formula, symmetry, functional, result
ZrTa2Ga4, I4/mmm, DFT-r2SCAN, mean Bader charge (Zr) 1.46 e; mean Bader charge (Ta) 0.60 e; mean Bader charge (Ga) -0.67 e
Zr-Nb-In compound Zr₂NbIn, P4/mmm, DFT-r2SCAN, mean Bader charge (Zr) 0.86 e; mean Bader charge (Nb) -0.70 e; mean Bader charge (In) -1.02 e
Y₈SbAs₃Te₄, R3̄m, r2SCAN+rVV10, mean Bader charge (Y) 1.72 e; mean Bader charge (Sb) -1.88 e; mean Bader charge (As) -2.02 e; mean Bader charge (Te) -1.46 e
CaPdUO6, P-31c, DFT-r2SCAN, mean Bader charge (Ca) 1.66 e; mean Bader charge (Pd) 1.49 e; mean Bader charge (U) 2.96 e; mean Bader charge (O) -1.02 e
La₂MgPd₄Sb₃ (lanthanum magnesium palladium antimonide), P4̄m2, DFT-r2SCAN, mean Bader charge (La) 1.58 e; mean Bader charge (Mg) 1.51 e; mean Bader charge (Pd) -0.96 e; mean Bader charge (Sb) -0.28 e
Hg₂TeSe, R3m, r2SCAN+rVV10, mean Bader charge (Hg) 0.29 e; mean Bader charge (Te) -0.15 e; mean Bader charge (Se) -0.43 e
Gd₄O₄(BO₃)Cl, P2₁/c, DFT-r2SCAN, mean Bader charge (Gd) 2.16 e; mean Bader charge (B) 2.41 e; mean Bader charge (O) -1.47 e; mean Bader charge (Cl) -0.80 e
Y2RuGa3, R-3m, DFT-r2SCAN, mean Bader charge (Y) 1.52 e; mean Bader charge (Ru) -1.15 e; mean Bader charge (Ga) -0.63 e
C15b NdMgNi₄, -, DFT-r2SCAN, mean Bader charge (Nd) 1.24 e; mean Bader charge (Mg) 1.52 e; mean Bader charge (Ni) -0.69 e
La-Ru-Ag compound La₃Ru₂Ag, P4/mmm, DFT-r2SCAN, mean Bader charge (La) 1.21 e; mean Bader charge (Ru) -1.39 e; mean Bader charge (Ag) -0.86 e
CsRuV₂O₈ (cesium ruthenium vanadium oxide), C2/m, DFT-r2SCAN, mean Bader charge (Cs) 0.92 e; mean Bader charge (Ru) 2.28 e; mean Bader charge (V) 2.26 e; mean Bader charge (O) -0.96 e
mertieite-II (Pd₈Sb₃), -, DFT-r2SCAN, mean Bader charge (Pd) -0.22 e; mean Bader charge (Sb) 0.60 e
HgNi₂S₃ (mercury nickel sulfide), P3̄m1, DFT-r2SCAN, mean Bader charge (Hg) 0.31 e; mean Bader charge (Ni) 0.61 e; mean Bader charge (S) -0.51 e
Co-Rh-Ir compound CoRh₂Ir, I4/mmm, DFT-r2SCAN, mean Bader charge (Co) 0.51 e; mean Bader charge (Rh) -0.09 e; mean Bader charge (Ir) -0.32 e
Cu₃SnO₄ (copper tin oxide), I4̄2m, r2SCAN+U, mean Bader charge (Cu) 0.84 e; mean Bader charge (Sn) 2.33 e; mean Bader charge (O) -1.21 e
Fe-Rh-In compound Fe₄Rh₅In, P4/mmm, DFT-r2SCAN, mean Bader charge (Fe) 0.69 e; mean Bader charge (Rh) -0.67 e; mean Bader charge (In) 0.56 e